First-principles data

With LAK on r²SCAN geometries, we obtain for an In atom (bonded to 5 O; to 6 O without the defect; 3.60 Å from the defect) at interstitial H (charge -1; as a hydroxyl; nearest metals In at 2.4 Å, In at 2.7 Å, In at 2.7 Å, In at 2.8 Å and Zn at 2.8 Å) in amorphous ternary oxide containing indium and zinc in a mole ratio of 2 to 1 (remark: such values missed their lab check, which had only other elements; a learned potential made the glass; the structure isn't a minimum in HSE06; it may ionize in a larger cell; metals trap two of the electrons, and in HSE06 such forms are almost never as stable as charge +1) a ¹¹⁵In nuclear quadrupole coupling constant (C_Q) of -287 MHz.
With LAK on r²SCAN geometries, we obtain for an In atom (bonded to 6 O at 2.09 to 2.54 Å) (the higher in coupling of 2 such) in amorphous-phase In2O3 (sample 5, generated by quenching, no defect introduced) (remark: such values missed their lab check, which had only other elements; a learned potential made the glass) a ¹¹⁵In nuclear quadrupole coupling constant (C_Q) of 280 MHz.
With HSE06 on r²SCAN geometries, we obtain for an In atom (bonded to 5 O and 1 H; to 6 O without the defect; 2.04 Å from the defect) at an O vacancy holding one H (charge +1; as H on metal; the missing O was bonded to 3 In and 1 Zn; nearest metals In at 2.2 Å, In at 2.3 Å, Zn at 2.5 Å, In at 2.6 Å and Ga at 3.3 Å) in amorphous phase of In-Ga-Zn-O with 4:1:1 cation stoichiometry (remark: such values missed their lab check, which had only other elements; a learned potential made the glass) a ¹¹⁵In nuclear quadrupole coupling constant (C_Q) of 125 MHz.
Calculations on an In atom (bonded to 6 O; 3.49 Å from the defect) at an O vacancy holding one H (charge +1; as H on metal; the missing O was bonded to 1 In and 2 Ga; nearest metals Ga at 1.8 Å, Ga at 2.0 Å, In at 2.6 Å, In at 3.3 Å and In at 3.3 Å) in amorphous ternary oxide containing indium and gallium in a mole ratio of 2 to 1 with DFT-r2SCAN (remark: such values missed their lab check, which had only other elements; a learned potential made the glass) yield a ¹¹⁵In nuclear quadrupole coupling constant (C_Q) of 256 MHz and a ηQ of 0.64.
Calculations on an In atom (bonded to 5 O; 3.58 Å from the defect) at interstitial H (charge -1; as a hydroxyl; nearest metals In at 2.6 Å, Zn at 2.8 Å, In at 2.8 Å, In at 2.9 Å and In at 3.0 Å) in amorphous In-Ga-Zn oxide (In:Ga:Zn = 3:1:1) with DFT-r2SCAN (remark: such values missed their lab check, which had only other elements; a learned potential made the glass; it may ionize in a larger cell; metals trap two of the electrons, and in HSE06 such forms are almost never as stable as charge +1; includes a lasting rearrangement of the glass) yield a ¹¹⁵In nuclear quadrupole coupling constant (C_Q) of 226 MHz and a ηQ of 0.48.
With DFT-r2SCAN, we obtain for an In atom (bonded to 5 O; 3.43 Å from the defect) at an O vacancy holding one H (charge +1; as H on metal; the missing O was bonded to 4 In; nearest metals In at 2.0 Å, In at 2.4 Å, In at 2.4 Å, In at 2.9 Å and In at 3.4 Å) in amorphous ternary oxide containing indium and zinc in a mole ratio of 5 to 1 (remark: such values missed their lab check, which had only other elements; a learned potential made the glass) a ¹¹⁵In nuclear quadrupole coupling constant (C_Q) of 193 MHz and a ηQ of 0.36.
With DFT-r2SCAN, we obtain for an In atom (bonded to 5 O; 2.73 Å from the defect) at interstitial H (charge +1; as a hydroxyl; nearest metals Ga at 2.5 Å, In at 2.6 Å, In at 2.7 Å, In at 2.8 Å and In at 2.8 Å) in amorphous phase of In-Ga-Zn-O with 3:2:1 cation stoichiometry (remark: such values missed their lab check, which had only other elements; a learned potential made the glass; the sign means little, as η is near 1) a ¹¹⁵In nuclear quadrupole coupling constant (C_Q) of 215 MHz and a ηQ of 0.94.
With HSE06 on r²SCAN geometries, we obtain for an In atom (bonded to 5 O; to 6 O without the defect; 3.43 Å from the defect) at an O vacancy with one H 3.2 Å away (charge -1; as H on metal; the missing O was bonded to 4 In; the metals nearest to the vacant site are In at 1.8 Å, In at 1.8 Å, In at 2.4 Å, In at 3.8 Å and In at 3.8 Å) in amorphous ternary oxide containing indium and gallium in a mole ratio of 3 to 1 (remark: such values missed their lab check, which had only other elements; a learned potential made the glass; metals trap two of the electrons, and in HSE06 such forms are almost never as stable as charge +1) a ¹¹⁵In nuclear quadrupole coupling constant (C_Q) of 324 MHz.